At the DFT (LDA) level, monoclinic Cu3Ni7 (space group C2/m, No. 12) shows a density of states within about 0.2 eV of the Fermi level of 1.296 states/eV per atom, a spin polarisation near the Fermi level of -55.98 % and a largest spin moment on one atom of 0.444 μB.

At the PBEsol+SOC level, tetragonal In2Ga2La2O (space group I4/mmm, No. 139) (remark: doubtful: the average over energy may be far from the value at the Fermi level itself, and can even change the other way) shows a density of states within about 0.2 eV of the Fermi level of 0.638 states/eV per atom.

At the DFT (r2SCAN) level, trigonal Sc3As2S (space group P-3m1, No. 164) shows an elastic constant C33 of 161.6 GPa, an elastic constant C44 of 77.49 GPa, a Poisson's ratio (Hill average) of 0.219, a longitudinal speed of sound in a polycrystal of 6.359 km/s, a transverse speed of sound in a polycrystal of 3.814 km/s and an elastic Debye temperature of 465.3 K.

At the DFT (PBEsol) level, orthorhombic PdPtCoRu (space group Pmmm, No. 47) (fixed FeCoPtPd cell) shows a net moment of 0.51 μB per atom.

According to mBEEF, Bi2GaS4Cl (space group C2/m) (at 1.5 GPa) has a mean electron mass of 0.38 electron masses.

At the rVV10 level, cubic NbS2 (space group Pa-3, No. 205) shows a volume of 19.4 Å³ per atom.

According to r2SCAN+rVV10, Pd2Se3 (space group R-3m) (at 2 GPa) has a density of states within about 0.2 eV of the Fermi level of 0.510 states/eV per atom.

At the r2SCAN-L level, trigonal NiPt2Hf3Ge3 (space group P3m1, No. 156) shows a mean electron mass of 1.04 electron masses.

According to rev-vdW-DF2, C2H3HgClN (space group P21/m) has a volume of 13.3 Å³ per atom.

According to DFT (PBEsol), Sr4N2BrI (space group R-3m) has a volume of 25.0 Å³ per atom.

At the MS-B86bl level, Hf3ZrSi2Te2 (space group P3m1) shows an energy of formation of -0.76 eV per atom.

At the PET-MAD-S 1.6+D3(BJ) (machine-learned potential) level, rhombohedral Al4CdSb4Se (space group R3m, No. 160) (+2.4% [11-20] uniaxial strain) shows an energy relative to the unstrained cell of 3.455 meV/atom and a uniaxial stress, positive in tension of 1.605 GPa.

At the vdW-DF2 level, rhombohedral Al3Ga3ScSb7 (space group R3m, No. 160) (remark: doubtful: it includes the strain energy of another functional's geometry) shows an energy of formation of -0.25 eV per atom.

At the MS-B86bl level, trigonal NiRh2Ru7 (space group P3m1, No. 156) ((0001) plane strained biaxially by -3%) shows a density of states within about 0.2 eV of the Fermi level of 0.913 states/eV per atom.

According to AM05, trigonal ordered Ba0.5Ca0.5AgAs (space group P-3m1, No. 164) (uniaxial ε_[11-20] = +1.5%, ε⊥ = 0) (remark: doubtful: the gap is so narrow that the bands may be crossed or inverted) has a calculated smallest direct gap of 0.048 eV.

At the WC level, monoclinic Nb3Bi4LiO14 (space group C2/c, No. 15) (remark: doubtful: it includes the strain energy of another functional's geometry) shows an energy of formation of -2.09 eV per atom.